Relaxed structures from a DFT study of interstitial Si near the interface of SiO2 on Si(001) (model 3)

They can include metastable forms and reference structures, such as a clean host or a free molecule. Learned potentials proposed many of the starting structures, and made any amorphous part.

A periodic cell (H6O69Si134), relaxed in HSE06:
209
Lattice="10.8886 0 0 0 10.8886 0 0.5359 0.1607 30.0152" pbc="T T T"
O 2.833 8.185 0.164
O 8.329 2.708 0.257
Si 4.413 4.113 0.632
Si 1.678 7.094 0.612
Si 3.948 9.31 0.633
Si 1.3 1.278 0.716
Si 9.162 9.102 0.747
Si 7.262 1.561 0.77
Si 9.446 3.773 0.839
Si 7.473 7.382 0.78
Si 2.841 5.414 1.857
Si 5.596 8.212 1.946
Si 2.839 0.025 1.969
Si 5.684 2.762 2.046
Si 8.337 5.519 1.971
Si 0.105 8.2 1.965
Si 8.322 10.849 2.092
Si 0.063 2.617 2.174
Si 4.233 1.384 3.323
Si 1.506 4.087 3.322
Si 4.241 6.767 3.262
Si 1.464 9.563 3.336
Si 6.994 4.157 3.381
Si 9.731 6.785 3.375
Si 6.863 9.572 3.399
Si 9.648 1.27 3.518
Si 2.855 8.151 4.618
Si 5.552 0.046 4.748
Si 2.867 2.736 4.692
Si 8.31 2.752 4.746
Si 0.178 5.431 4.736
Si 5.571 5.453 4.702
Si 8.297 8.17 4.674
Si 0.169 10.85 4.806
Si 6.956 6.798 6.042
Si 4.174 9.527 6.021
Si 1.512 1.381 6.092
Si 6.928 1.41 6.082
Si 4.221 4.097 6.069
Si 9.701 4.073 6.102
Si 1.536 6.814 6.059
Si 9.653 9.496 6.085
Si 5.502 8.105 7.34
Si 5.593 2.771 7.439
Si 2.858 5.442 7.443
Si 8.326 5.46 7.416
Si 0.161 8.165 7.416
Si 2.874 10.898 7.417
Si 8.289 10.896 7.394
Si 11.004 2.68 7.477
Si 6.847 9.508 8.629
Si 4.206 1.422 8.763
Si 1.494 4.066 8.79
Si 6.963 4.127 8.793
Si 4.21 6.801 8.822
Si 9.719 6.795 8.778
Si 1.52 9.534 8.767
Si 9.608 1.312 8.869
Si 11.047 5.427 10.14
Si 8.27 8.116 10.116
Si 5.5 10.914 10.139
Si 2.877 2.753 10.154
Si 8.282 2.776 10.186
Si 5.606 5.459 10.165
Si 2.846 8.187 10.162
Si 0.2 10.875 10.152
Si 7.787 10.403 10.667
Si 1.544 1.369 11.501
Si 4.237 4.114 11.526
Si 9.686 4.111 11.529
Si 1.528 6.756 11.504
Si 6.962 6.804 11.542
Si 9.801 9.466 11.516
Si 4.173 9.589 11.527
Si 6.833 1.547 11.587
Si 11.065 2.719 12.822
Si 5.594 8.245 12.793
Si 8.32 5.444 12.914
Si 2.917 5.456 12.888
Si 11.019 8.008 12.873
Si 8.165 10.808 12.905
Si 2.843 10.931 12.944
Si 5.491 2.85 13.042
Si 9.606 1.338 14.046
Si 1.436 9.441 14.132
Si 1.559 4.055 14.204
Si 4.287 6.913 14.188
Si 9.643 6.772 14.343
Si 6.835 9.495 14.321
Si 4.177 1.407 14.396
Si 6.961 4.187 14.358
Si 10.865 10.752 15.37
Si 8.365 2.678 15.513
Si 2.817 8.176 15.519
Si 11.098 5.376 15.573
Si 5.752 5.779 15.653
Si 8.24 8.172 15.66
Si 5.549 10.906 15.706
Si 3.021 2.975 15.752
O 1.038 0.866 16.113
Si 10.096 3.642 16.762
Si 7.257 1.155 16.916
Si 4.205 4.63 16.851
Si 1.781 6.556 16.873
Si 3.977 9.629 16.913
Si 9.383 9.754 16.887
Si 0.8 2.006 17.236
O 2.309 2.609 17.236
Si 6.893 7.128 17.275
O 3.002 5.607 17.412
O 8.336 10.909 17.415
H 3.052 10.535 17.646
O 5.015 4.009 18.117
H 9.686 4.042 18.12
O 6.754 2.009 18.21
O 1.052 7.2 18.176
O 9.99 8.996 18.207
Si 5.368 8.543 18.399
O 11.178 1.239 18.563
Si 6.301 3.41 18.875
O 7.545 4.456 18.91
O 9.542 6.449 18.946
Si 10.607 7.681 18.933
Si 7.973 6.019 19.138
O 5.979 9.821 19.249
O 4.773 7.52 19.545
Si 10.906 1.241 20.149
O 5.818 3.126 20.372
O 11.044 8.133 20.421
O 9.32 1.175 20.516
O 0.652 2.603 20.704
O 7.717 6.308 20.727
Si 5.648 10.4 20.731
O 0.692 10.776 20.743
O 4.664 0.787 20.76
O 3.242 2.944 21.027
Si 4.568 7.669 21.149
Si 4.709 2.336 21.23
O 1.591 4.957 21.43
Si 10.931 9.432 21.376
O 7.035 10.88 21.377
O 3.048 7.25 21.491
O 4.911 9.205 21.548
Si 8.593 0.236 21.629
Si 1.775 3.338 21.589
O 9.351 9.697 21.625
O 5.536 6.702 21.996
Si 7.021 6.107 22.18
Si 2.339 6.069 22.333
O 6.973 4.551 22.641
O 5.216 2.51 22.757
O 0.782 9.156 22.772
O 8.756 0.927 23.07
O 1.523 2.815 23.091
O 3.484 5.247 23.125
O 1.361 6.702 23.442
O 7.751 6.943 23.359
Si 6.203 3.484 23.595
H 1.964 3.233 23.834
Si 0.679 8.069 23.956
O 10.041 7.743 24.279
O 7.215 2.548 24.43
Si 8.096 1.195 24.508
O 5.332 4.325 24.669
Si 3.926 5.104 24.659
Si 8.602 7.212 24.707
O 7.187 10.799 24.936
O 2.742 4.205 25.315
O 4.068 6.552 25.34
O 1.379 8.646 25.271
O 9.32 1.438 25.532
O 8.744 5.815 25.529
O 7.959 8.361 25.659
O 5.447 8.813 25.733
Si 6.888 9.546 25.927
H 2.861 10.602 25.877
O 0.766 2.68 26.171
Si 4.551 7.645 26.431
Si 2.163 9.441 26.437
Si 10.163 2.229 26.649
Si 2.042 3.559 26.619
O 9.369 3.607 26.991
Si 8.986 5.186 26.999
O 3.252 8.385 27.051
O 3.138 2.617 27.333
O 5.321 4.138 27.427
O 6.93 10.17 27.428
O 5.404 6.819 27.543
O 1.639 4.769 27.597
O 1.111 9.96 27.554
O 10.2 6.019 27.704
O 5.382 1.437 27.758
O 7.618 5.366 27.832
O 10.358 1.177 27.872
Si 4.584 2.815 28.019
Si 6.037 5.436 28.106
Si 6.163 0.22 28.5
Si 0.592 5.517 28.567
Si 11.036 10.762 28.573
O 9.938 9.733 29.185
O 1.398 6.707 29.303
O 5.114 10.184 29.314
H 7.723 7.298 29.365
O 7.228 0.915 29.487
O 4.413 3.123 29.6
O 10.92 4.444 29.624
H 2.381 2.371 29.745
O 5.781 5.349 29.709
O 0.963 0.343 29.881

A periodic cell (H6O69Si134, charge +1, net moment 1 μB), relaxed in HSE06:
209
Lattice="10.8886 0 0 0 10.8886 0 0.5359 0.1607 30.0152" pbc="T T T"
O 2.825 8.209 0.167
O 8.322 2.734 0.261
Si 4.405 4.137 0.626
Si 1.668 7.118 0.602
Si 3.941 9.332 0.63
Si 1.292 1.298 0.71
Si 9.153 9.127 0.743
Si 7.253 1.588 0.767
Si 9.439 3.799 0.837
Si 7.465 7.402 0.779
Si 2.832 5.439 1.849
Si 5.587 8.23 1.945
Si 2.833 0.05 1.968
Si 5.679 2.797 2.046
Si 8.331 5.543 1.975
Si 0.1 8.231 1.959
Si 8.307 10.872 2.09
Si 0.055 2.638 2.17
Si 4.232 1.412 3.315
Si 1.498 4.111 3.31
Si 4.23 6.787 3.261
Si 1.459 9.588 3.34
Si 6.983 4.19 3.393
Si 9.724 6.823 3.367
Si 6.85 9.593 3.397
Si 9.635 1.295 3.512
Si 2.859 8.18 4.622
Si 5.543 0.072 4.745
Si 2.865 2.765 4.678
Si 8.298 2.771 4.748
Si 0.176 5.469 4.713
Si 5.564 5.496 4.719
Si 8.285 8.196 4.675
Si 0.147 10.871 4.803
Si 1.533 6.839 6.049
Si 4.182 9.552 6.034
Si 1.506 1.404 6.066
Si 6.921 1.42 6.093
Si 4.215 4.119 6.066
Si 9.684 4.131 6.068
Si 6.934 6.859 6.069
Si 9.631 9.522 6.095
Si 8.293 0.04 7.434
Si 0.147 2.773 7.41
Si 5.568 2.77 7.437
Si 2.868 5.483 7.435
Si 8.301 5.484 7.415
Si 0.138 8.171 7.406
Si 5.553 8.218 7.412
Si 2.853 10.919 7.407
Si 1.512 9.524 8.749
Si 4.196 1.405 8.765
Si 9.658 1.433 8.766
Si 1.508 4.104 8.783
Si 6.956 4.114 8.782
Si 4.225 6.847 8.804
Si 9.696 6.812 8.778
Si 6.871 9.615 8.782
Si 0.253 0.126 10.035
Si 8.257 8.183 10.037
Si 11.02 5.425 10.14
Si 5.594 5.459 10.134
Si 5.515 0.08 10.157
Si 2.884 2.769 10.152
Si 8.288 2.757 10.172
Si 2.844 8.198 10.164
Si 9.453 9.935 11.167
Si 1.549 1.405 11.525
Si 6.801 1.498 11.519
Si 4.242 4.122 11.536
Si 9.675 4.093 11.535
Si 1.543 6.72 11.478
Si 6.943 6.809 11.549
Si 4.173 9.603 11.518
Si 8.745 8.274 12.609
Si 8.109 0.085 12.793
Si 5.544 8.234 12.82
Si 11.053 2.723 12.853
Si 2.909 5.448 12.902
Si 8.327 5.415 12.945
Si 11.05 7.892 12.909
Si 2.832 10.923 12.944
Si 5.517 2.815 12.996
Si 9.597 1.324 14.056
Si 1.397 9.426 14.116
Si 1.559 4.042 14.234
Si 4.263 6.894 14.219
Si 6.872 9.529 14.257
Si 4.182 1.408 14.38
Si 6.949 4.153 14.371
Si 9.7 6.66 14.466
Si 10.844 10.73 15.372
Si 8.362 2.649 15.536
Si 2.779 8.16 15.525
Si 11.124 5.272 15.702
Si 5.753 5.766 15.664
Si 8.243 8.166 15.652
Si 5.539 10.902 15.688
Si 3.033 2.961 15.757
O 1.049 0.835 16.08
Si 10.089 3.543 16.845
Si 7.241 1.128 16.929
Si 4.213 4.614 16.871
Si 1.79 6.538 16.926
Si 3.962 9.622 16.894
Si 9.383 9.735 16.904
O 2.324 2.564 17.229
Si 0.826 1.932 17.253
Si 6.887 7.13 17.279
O 3.033 5.609 17.441
O 8.317 10.875 17.416
H 3.048 10.545 17.618
O 5.021 3.978 18.123
O 6.764 1.994 18.22
H 9.677 3.927 18.206
O 1.069 7.198 18.218
O 9.994 8.974 18.211
Si 5.345 8.541 18.395
O 0.353 1.137 18.571
Si 6.31 3.395 18.888
O 7.544 4.456 18.894
O 9.549 6.431 18.937
Si 10.609 7.668 18.963
Si 7.979 6.013 19.144
O 5.952 9.828 19.228
O 4.749 7.519 19.532
Si 10.941 1.202 20.159
O 5.84 3.117 20.385
O 9.349 1.146 20.501
O 11.024 8.121 20.45
O 0.68 2.583 20.671
O 7.722 6.306 20.726
Si 5.65 10.395 20.725
O 4.674 0.786 20.77
O 0.718 10.75 20.784
O 3.26 2.949 21.019
Si 4.556 7.663 21.144
Si 4.72 2.334 21.244
O 7.053 10.862 21.341
O 1.596 4.946 21.419
Si 10.938 9.417 21.418
O 3.037 7.248 21.491
O 4.917 9.196 21.536
Si 8.602 0.234 21.628
Si 1.787 3.328 21.576
O 9.363 9.697 21.667
O 5.528 6.687 21.97
Si 7.015 6.106 22.181
Si 2.335 6.058 22.333
O 6.976 4.551 22.64
O 5.219 2.514 22.77
O 0.798 9.134 22.805
O 8.735 0.96 23.052
O 1.526 2.796 23.071
O 3.488 5.247 23.122
O 1.35 6.673 23.445
O 7.725 6.953 23.361
Si 6.205 3.494 23.607
H 1.957 3.21 23.823
Si 0.671 8.036 23.978
O 10.026 7.721 24.269
O 7.215 2.562 24.447
Si 8.096 1.21 24.505
O 5.335 4.344 24.672
Si 3.925 5.117 24.66
Si 8.584 7.213 24.709
O 7.194 10.809 24.931
O 2.744 4.217 25.317
O 4.062 6.568 25.337
O 1.355 8.589 25.31
O 9.329 1.446 25.519
O 8.714 5.816 25.531
O 7.958 8.371 25.66
O 5.447 8.829 25.727
H 2.818 10.588 25.833
Si 6.888 9.56 25.924
O 0.764 2.698 26.165
Si 4.553 7.661 26.425
Si 2.149 9.431 26.436
Si 10.163 2.241 26.641
Si 2.038 3.576 26.619
O 9.364 3.614 26.991
Si 8.975 5.191 26.999
O 3.26 8.404 27.058
O 3.128 2.633 27.342
O 5.311 4.155 27.431
O 6.925 10.188 27.426
O 5.41 6.836 27.535
O 1.633 4.785 27.599
O 1.113 9.966 27.563
O 10.19 6.031 27.698
O 5.375 1.455 27.759
O 7.616 5.369 27.848
O 10.36 1.191 27.867
Si 4.576 2.831 28.02
Si 6.033 5.453 28.103
Si 6.16 0.24 28.495
Si 0.584 5.538 28.559
Si 11.034 10.777 28.568
O 9.929 9.756 29.186
O 1.388 6.732 29.297
O 5.114 10.205 29.32
H 7.715 7.313 29.365
O 7.22 0.939 29.489
O 4.41 3.136 29.605
O 10.917 4.476 29.633
H 2.373 2.397 29.745
O 5.769 5.375 29.709
O 0.957 0.359 29.883

A periodic cell (H12O138Si267, charge +2), relaxed in HSE06:
417
Lattice="10.8886 10.8886 0 -10.8886 10.8886 0 0.5359 0.1607 30.0152" pbc="T T T"
O -8.065 8.183 0.175
O 2.812 8.195 0.163
O -2.565 2.704 0.271
O -2.554 13.583 0.258
Si 1.66 7.103 0.603
Si -6.942 9.301 0.631
Si 3.932 9.314 0.625
Si -6.479 15.002 0.622
Si 4.408 14.998 0.624
Si 1.672 17.976 0.606
Si -9.598 12.157 0.71
Si 1.292 12.162 0.716
Si -1.738 19.986 0.744
Si -1.453 3.776 0.842
Si -3.422 7.373 0.785
Si -1.735 9.102 0.751
Si -3.625 12.441 0.767
Si 7.249 12.45 0.773
Si -1.442 14.651 0.835
Si -3.428 18.258 0.783
Si 2.837 5.425 1.843
Si 5.575 8.201 1.938
Si 2.834 16.296 1.856
Si -2.561 5.515 1.987
Si -5.299 8.203 1.953
Si 0.096 8.205 1.977
Si -8.052 10.913 1.969
Si 2.828 10.911 1.98
Si -5.2 13.655 2.04
Si -2.565 16.389 1.972
Si 0.092 19.085 1.965
Si -2.579 10.841 2.104
Si 8.304 10.837 2.095
Si 5.672 13.651 2.054
Si 0.064 2.616 2.171
Si 0.059 13.5 2.18
Si 1.491 4.107 3.301
Si -6.653 6.752 3.26
Si 4.224 6.766 3.267
Si -9.408 9.539 3.332
Si -6.635 12.261 3.306
Si 4.225 12.272 3.326
Si 1.501 14.97 3.321
Si -3.918 4.164 3.394
Si -1.169 6.789 3.382
Si -4.038 9.561 3.411
Si 1.457 9.564 3.353
Si 6.825 9.574 3.39
Si -3.906 15.042 3.4
Si -1.157 17.652 3.361
Si -1.247 12.153 3.52
Si 9.619 12.175 3.505
Si -8.021 8.138 4.636
Si 2.854 8.153 4.641
Si -7.962 13.687 4.629
Si -2.668 18.988 4.623
Si 0.177 5.439 4.738
Si -5.328 5.467 4.732
Si -2.601 8.167 4.696
Si 2.858 13.621 4.699
Si 0.166 16.306 4.739
Si -5.327 16.356 4.716
Si -2.605 2.746 4.755
Si 0.148 10.844 4.821
Si -5.343 10.934 4.765
Si 5.524 10.924 4.764
Si -2.591 13.621 4.758
Si 0.149 21.733 4.762
Si -6.693 9.5 6.046
Si -9.323 12.323 6.027
Si -1.318 20.323 6.046
Si -1.219 4.091 6.081
Si -3.955 6.823 6.08
Si 1.524 6.818 6.071
Si -1.254 9.495 6.114
Si 4.17 9.519 6.065
Si -3.963 12.278 6.113
Si 1.504 12.26 6.093
Si 6.897 12.298 6.094
Si -6.66 14.997 6.089
Si -1.202 14.954 6.099
Si 4.21 14.981 6.075
Si -3.97 17.695 6.094
Si 1.542 17.682 6.054
Si -2.588 5.449 7.437
Si 2.867 5.465 7.449
Si 0.133 8.146 7.439
Si -5.318 8.184 7.447
Si 5.552 8.184 7.434
Si -8.004 10.879 7.443
Si 2.836 10.882 7.444
Si -2.587 16.32 7.424
Si 0.137 18.989 7.437
Si 0.14 2.761 7.469
Si -2.596 10.896 7.456
Si 8.237 10.9 7.455
Si -5.313 13.636 7.453
Si 0.141 13.597 7.469
Si 5.554 13.637 7.466
Si 2.866 16.334 7.462
Si 0.124 21.767 7.456
Si 1.523 4.097 8.827
Si -1.219 6.79 8.795
Si 4.221 6.821 8.831
Si 1.471 9.523 8.801
Si 6.894 9.532 8.829
Si -3.97 9.55 8.81
Si -1.235 12.246 8.832
Si -6.674 12.278 8.8
Si 4.193 12.258 8.784
Si -3.941 14.982 8.817
Si 1.504 14.961 8.81
Si 6.932 14.995 8.802
Si -1.236 17.659 8.81
Si 4.24 17.69 8.816
Si 9.591 12.309 8.899
Si 1.543 20.341 8.876
Si -2.599 8.152 10.124
Si -2.609 19.031 10.129
Si 0.131 5.434 10.164
Si 2.835 8.186 10.178
Si -5.335 10.927 10.16
Si 0.128 10.873 10.179
Si 5.534 10.936 10.163
Si -8.009 13.622 10.18
Si -2.598 13.617 10.195
Si 2.869 13.61 10.175
Si -5.291 16.343 10.175
Si 0.141 16.304 10.162
Si 5.599 16.34 10.189
Si 0.131 21.761 10.234
Si 8.223 13.682 10.267
Si 2.91 19.002 10.255
Si -3.923 6.816 11.534
Si 1.501 6.775 11.525
Si -1.264 9.496 11.492
Si 9.605 9.476 11.511
Si -6.68 9.598 11.546
Si 4.182 9.585 11.524
Si 1.513 12.237 11.515
Si -9.354 12.258 11.535
Si -6.636 14.982 11.543
Si -1.219 14.975 11.547
Si 4.241 14.97 11.537
Si 1.49 17.635 11.548
Si -3.934 17.696 11.542
Si -1.207 4.11 11.568
Si -4.013 12.291 11.551
Si 6.849 12.279 11.574
Si 0.067 8.092 12.836
Si -5.303 8.215 12.829
Si 5.57 8.22 12.816
Si -2.676 10.839 12.807
Si 8.207 10.843 12.819
Si 0.073 18.975 12.848
Si 0.162 2.708 12.868
Si 2.907 5.449 12.895
Si -2.575 5.464 12.935
Si 2.844 10.924 12.949
Si 0.167 13.592 12.855
Si -2.57 16.338 12.923
Si 2.912 16.321 12.909
Si -8.038 10.92 12.962
Si -5.328 13.664 12.993
Si 5.545 13.668 13.008
Si 1.431 9.439 14.13
Si -1.293 12.201 14.059
Si 9.596 12.2 14.068
Si 1.433 20.326 14.139
Si 1.562 4.052 14.226
Si 4.276 6.889 14.205
Si 1.555 14.928 14.231
Si 4.277 17.775 14.207
Si -1.23 6.8 14.334
Si -4 9.526 14.257
Si 6.877 9.519 14.255
Si -3.925 15.05 14.346
Si 6.962 15.051 14.348
Si -1.237 17.677 14.333
Si -6.69 12.302 14.385
Si 4.186 12.294 14.389
Si -0.009 10.758 15.385
Si 10.88 10.755 15.392
Si 2.815 8.176 15.521
Si -2.509 13.561 15.519
Si 8.377 13.563 15.523
Si 2.819 19.062 15.525
Si 0.212 5.39 15.579
Si -2.638 8.193 15.65
Si 8.246 8.19 15.645
Si 0.213 16.275 15.579
Si -5.129 5.764 15.66
Si 5.762 5.766 15.655
Si -5.309 10.9 15.673
Si 5.577 10.9 15.674
Si 3.035 2.972 15.763
Si 3.03 13.854 15.77
O 1.053 0.897 16.09
O 1.051 11.788 16.089
Si -0.783 3.652 16.769
Si -0.785 14.539 16.77
Si 4.211 4.633 16.866
Si 1.783 6.564 16.882
Si -6.883 9.634 16.889
Si 4.002 9.631 16.889
Si -1.494 9.762 16.901
Si 9.391 9.757 16.901
Si -3.627 12.046 16.914
Si 7.259 12.044 16.915
Si 4.208 15.518 16.869
Si 1.781 17.45 16.883
Si 0.812 2.014 17.242
O 2.328 2.608 17.247
Si 0.809 12.9 17.244
Si -3.984 7.133 17.266
Si 6.903 7.132 17.265
O 2.325 13.493 17.255
O 3.004 5.611 17.41
O -2.547 10.915 17.416
O 8.34 10.913 17.414
O 3.002 16.497 17.412
H -7.803 10.572 17.587
H 3.086 10.572 17.587
H -1.203 4.049 18.123
O -5.879 14.901 18.134
H -1.206 14.937 18.123
O 5.009 14.901 18.137
O 1.054 7.21 18.179
O -0.903 8.994 18.218
O -4.146 12.9 18.198
O 6.742 12.9 18.198
O 1.053 18.099 18.179
O -0.908 19.879 18.217
Si -5.518 8.543 18.395
Si 5.37 8.542 18.395
O 0.29 1.229 18.55
O 0.284 12.112 18.549
O -3.343 4.458 18.897
O -1.34 6.446 18.944
Si -0.28 7.681 18.946
Si -4.588 14.297 18.881
Si 6.302 14.297 18.882
O -3.345 15.346 18.899
O -1.341 17.332 18.947
Si -0.282 18.567 18.947
Si -2.908 6.017 19.138
Si -2.91 16.905 19.139
O -4.911 9.824 19.238
O 5.976 9.824 19.237
O -6.124 7.521 19.531
O 4.769 7.519 19.533
Si 0.024 1.237 20.143
Si 0.024 12.125 20.143
O 0.155 8.131 20.432
O -5.058 14.003 20.378
O 5.835 14.004 20.379
O 0.155 19.02 20.431
O -1.56 12.067 20.517
O 9.328 12.065 20.513
O 0.666 2.602 20.68
O -3.17 6.305 20.723
Si -5.237 10.398 20.727
Si 5.65 10.399 20.725
O -10.19 10.772 20.735
O 0.699 10.772 20.737
O 0.671 13.49 20.674
O -3.173 17.194 20.724
O -6.223 11.671 20.76
O 4.666 11.674 20.759
O -7.638 13.837 21.023
O 3.254 13.841 21.024
Si -6.324 7.665 21.14
Si 4.566 7.666 21.142
Si -6.176 13.219 21.233
Si 4.715 13.221 21.234
O 1.593 4.956 21.419
Si 0.047 9.435 21.384
O -3.847 10.878 21.362
O 7.042 10.878 21.36
O 1.594 15.845 21.419
Si 0.047 20.324 21.383
O 3.045 7.25 21.483
O -5.968 9.197 21.539
O 4.918 9.2 21.538
O 3.044 18.14 21.484
Si 1.78 3.338 21.578
O -1.532 9.703 21.632
O 9.357 9.703 21.632
Si -2.292 11.128 21.63
Si 8.596 11.128 21.628
Si 1.782 14.226 21.576
O -5.359 6.687 21.977
O 5.531 6.692 21.983
Si -3.872 6.102 22.176
Si -3.872 16.992 22.178
Si 2.335 6.069 22.327
Si 2.334 16.958 22.327
O -3.915 4.547 22.641
O -3.918 15.437 22.642
O 0.786 9.162 22.781
O -5.672 13.394 22.762
O 5.219 13.394 22.762
O 0.788 20.052 22.78
O 1.518 2.812 23.077
O 3.477 5.248 23.124
O -2.144 11.823 23.07
O 8.744 11.825 23.067
O 1.516 13.698 23.073
O 3.477 16.139 23.125
O 1.354 6.701 23.434
O -3.155 6.943 23.359
O 1.351 17.59 23.433
O -3.149 17.832 23.359
Si -4.689 14.373 23.599
Si 6.202 14.373 23.599
H 1.959 3.228 23.821
H 1.959 14.11 23.819
Si 0.671 8.064 23.956
Si 0.673 18.956 23.955
O -0.858 7.738 24.267
O -0.856 18.636 24.272
O -3.679 13.44 24.442
O 7.212 13.441 24.443
Si -2.801 12.086 24.51
Si 8.09 12.086 24.509
Si 3.92 5.107 24.657
Si -2.296 7.21 24.701
O -5.564 15.215 24.67
O 5.328 15.218 24.668
Si 3.92 15.993 24.657
Si -2.292 18.101 24.703
O -3.709 10.8 24.94
O 7.182 10.8 24.941
O 2.736 4.211 25.321
O 4.064 6.554 25.34
O 1.36 8.627 25.285
O 2.74 15.09 25.316
O 4.058 17.438 25.348
O 1.368 19.519 25.281
O -2.154 5.814 25.527
O -1.578 12.321 25.539
O 9.316 12.32 25.535
O -2.146 16.705 25.528
O -2.934 8.359 25.658
O 7.953 8.358 25.661
O -5.448 8.811 25.735
O 5.441 8.816 25.741
Si -4.006 9.543 25.923
Si 6.885 9.545 25.926
H -8.047 10.601 25.875
H 2.838 10.597 25.872
O 0.761 2.678 26.172
O 0.76 13.565 26.171
Si -6.345 7.645 26.431
Si 4.544 7.647 26.43
Si -8.735 9.434 26.436
Si 2.15 9.432 26.437
Si -0.731 2.228 26.647
Si 2.036 3.559 26.617
Si -0.732 13.116 26.648
Si 2.036 14.444 26.614
O -1.524 3.605 26.997
Si -1.913 5.183 26.994
O -1.521 14.496 26.998
Si -1.908 16.074 26.995
O -7.64 8.389 27.059
O 3.246 8.385 27.056
O -7.76 13.504 27.337
O 3.127 13.502 27.34
O -3.967 10.163 27.431
O 6.927 10.167 27.433
O -5.573 15.024 27.433
O 5.309 15.028 27.432
O 5.394 6.819 27.548
O 1.629 4.758 27.61
O -5.493 6.822 27.551
O 1.106 9.952 27.567
O 1.631 15.651 27.6
O 1.106 20.84 27.565
O -0.701 6.016 27.708
O -0.699 16.908 27.713
O -3.277 5.362 27.836
O -5.514 12.324 27.767
O 5.38 12.329 27.761
O -3.275 16.254 27.834
O -0.533 1.179 27.879
O -0.533 12.068 27.879
Si -6.313 13.702 28.017
Si 4.575 13.703 28.016
Si -4.856 16.326 28.1
Si 6.03 16.326 28.102
Si -4.73 11.104 28.496
Si 6.158 11.109 28.495
Si 0.58 5.517 28.564
Si 0.141 10.761 28.573
Si 11.027 10.759 28.569
Si 0.586 16.404 28.562
O -0.96 9.735 29.197
O 9.926 9.733 29.191
O 1.383 6.711 29.302
O -5.779 10.184 29.324
O 5.106 10.191 29.319
O 1.392 17.595 29.304
H -3.175 7.278 29.373
H -3.172 18.171 29.368
O -3.668 11.795 29.494
O 7.217 11.8 29.498
O 0.024 4.457 29.642
O -6.487 14.009 29.603
O 4.407 14.004 29.603
O 0.033 15.341 29.638
H 2.378 2.363 29.745
O -5.108 16.237 29.71
O 5.776 16.236 29.712
H 2.377 13.258 29.751
O -9.943 11.221 29.895
O 0.951 11.226 29.894
